{"formula": "YScAl", "sg": "Pnma, #62", "case": "no spin", "xc": "r2SCAN", "V/N [Å3/atom]": 24.0}
{"formula": "ordered SrGe₀.₂₅Si₀.₇₅O₄H₂", "sg": "C2, #5", "xc": "HSE06", "n-type Fermi surface complexity factor Nv*K* from HSE06": 1, "smallest principal electron effective mass (HSE06) [m_0]": 0.47, "effective mass m* of electrons along the axis of largest mass from the HSE06 hybrid functional [m_0]": 0.51, "minimum vertical separation between the two lowest conduction bands near the CBM (HSE06) [eV]": 1.69, "assured HSE06 conduction-band complexity factor": 1, "assured electron density-of-states effective mass (HSE06) [m_0]": 0.48}
{"formula": "AgAu₂TaTe₄", "sg": "P4̄2m, #111", "xc": "r2SCAN+rVV10", "bulk elastic modulus [GPa]": 29}
{"formula": "Li₃PoF", "sg": "Pm3̄m, #221", "xc": "r2SCAN+rVV10", "rigidity modulus [GPa]": 30, "modulus of elasticity [GPa]": 72}
{"formula": "PdPtIn₂", "sg": "Fm3̄m, #225", "case": "compare: mixture", "xc": "PBEsol against the same mixture relaxed again", "PBEsol decomposition energy ΔE_decomp (compound minus competing-phase mixture) [meV per atom]": 34}
{"formula": "CsK₃LaBi₃S₈", "sg": "R32, #155", "xc": "r2SCAN", "ρ [g cm⁻³]": 4.51, "signed distance to the hull of all other phases (positive above) [meV per atom]": 21, "cohesive energy Ec [eV/atom]": 3.57}
{"formula": "TaSbO₅", "sg": "P2₁/c, #14", "xc": "r2SCAN", "ρ [g cm⁻³]": 7.68, "signed distance to the hull of all other phases (positive above) [meV per atom]": -22, "cohesive energy Ec [eV/atom]": 5.76}
{"formula": "RbIn₄As₃Te₂", "sg": "P4̄m2, #115", "case": "(001) facet", "xc": "r2SCAN", "surface formation energy [J/m^2]": 0.26}
{"formula": "V3WRe5Al", "sg": "I4/mmm", "case": "(114) surface", "xc": "r2SCAN", "surface formation energy [J/m^2]": 3.73}
{"formula": "Gd₃Mg₂Si₃O₁₁N", "sg": "F222, #22", "xc": "HSE06", "calculated direct band gap [eV]": 2.42, "calculated E_gap with SO coupling [eV]": 2.26}
{"formula": "Mg₂CdO₃", "sg": "P3̄m1, #164", "xc": "DD-r2SCANH with spin-orbit coupling", "DD-r²SCANH direct–fundamental gap difference Eg,dir − Eg [eV]": 0.19}
{"formula": "CsAlI₄", "sg": "Pnma, #62", "xc": "HSE06", "calculated direct band gap [eV]": 4.20}
{"formula": "FeSb8(BF4)7F36", "sg": "Cm", "xc": "r2SCAN+rVV10", "rigidity modulus [GPa]": 9, "modulus of elasticity [GPa]": 22}
{"formula": "Th3As4", "sg": "I-43d", "case": "face: (1 0 0)", "xc": "r2SCAN+rVV10", "(100) surface energy (lowest-energy termination) [J/m^2]": 1.19}
{"formula": "ZrCo2Si2", "sg": "Pbcm", "xc": "r2SCAN", "maximum magnetic moment on an individual atom [μ_B]": 0.67, "saturation magnetisation μ_0M_s [T]": 0.14, "magnitude of the spin polarisation P at the Fermi energy [%]": 4, "FM stabilisation energy against the most favourable competing order [meV per magnetic atom]": 7}
{"formula": "Zr₄S₅", "sg": "I4/m, #87", "xc": "a learned potential, on a structure that the potential relaxed and DFT didn't", "mean atomic volume of the structure optimised with a machine-learned potential and not with DFT [Å3/atom]": 18.46, "MLIP formation energy (MLIP-relaxed structure, no DFT relaxation) [eV/atom]": -1.778, "MLIP energy above competing phases (MLIP-relaxed structure, no DFT relaxation) [meV per atom]": 84}
{"formula": "LiGaTe₂", "sg": "Pna2₁, #33", "xc": "r2SCAN+rVV10", "magnetic moment per atom [μ_B/atom]": 0.00}
{"formula": "AlH3SiCO3", "sg": "R-3", "xc": "r2SCAN+D4", "V/N [Å3/atom]": 10.5}
{"formula": "ordered Hg₀.₅Zn₀.₅SiAs₂", "sg": "I4̄, #82", "case": "H interstitial (Hᵢ)", "xc": "r2SCAN, against HSE06's band edges", "depth of the donor charge transition level from the CBM [eV]": 0.52, "acceptor energy level EA measured from the top of the valence band [eV]": 0.90, "deepest defect transition level, from the nearer of the VBM and CBM [eV]": 0.52, "formation energy of H_i⁺ at the VBM [eV]": 0.92}
{"formula": "Mg₃MnCo₄Ni", "sg": "Imma, #74", "xc": "r2SCAN", "V/N [Å3/atom]": 13.7}
{"formula": "Mg₂₄Zn₄PdV₃O₃₂", "sg": "I4/mmm, #139", "xc": "r2SCAN+U", "V/N [Å3/atom]": 9.6}
{"formula": "Mn₁₀Si₉BN₂₀", "sg": "I4̄, #82", "case": "neutral N vacancy (V_{N})", "xc": "r2SCAN", "total magnetic moment difference (cell with one vacancy minus perfect cell) [μ_B]": 0.11}
{"formula": "KCuAu₄", "sg": "Cmmm, #65", "case": "(041) facet", "xc": "r2SCAN", "surface formation energy [J/m^2]": 0.78}
{"formula": "Mg₆AsPN₂", "sg": "Imm2, #44", "xc": "HSE06", "calculated direct band gap [eV]": 2.36, "calculated E_gap with SO coupling [eV]": 2.31}
{"formula": "Bi₄Ta₃IO₁₆", "sg": "P1, #1", "xc": "HSE06", "calculated direct band gap [eV]": 3.75, "calculated E_gap with SO coupling [eV]": 3.27}
{"formula": "CsCl-type CoSi", "sg": "Pm3̄m, #221", "xc": "r2SCAN", "magnetic moment per atom [μ_B/atom]": 0.46}
{"formula": "LaRu₂Si", "sg": "Cmcm, #63", "xc": "r2SCAN+rVV10", "magnetic moment per atom [μ_B/atom]": 0.00}
{"formula": "TaSi3", "sg": "C222", "xc": "r2SCAN", "formation energy [eV/atom]": -0.05}
{"formula": "BaAg₂GeS₄", "sg": "I4̄2m, #121", "xc": "HSE06", "formation energy [eV/atom]": -0.91}
{"formula": "ordered W₀.₅Mo₀.₅Te₂", "sg": "Pmmn, #59", "xc": "vdW-DF-cx", "formation energy [eV/atom]": -0.15}
{"formula": "Ca₃Mo₂O₇", "sg": "Cmc2₁, #36", "xc": "r2SCAN", "bulk elastic modulus [GPa]": 157}
{"formula": "Al₂(CO₃)₃", "sg": "P6₃/m, #176", "xc": "r2SCAN+rVV10", "calculated band gap [eV]": 5.89}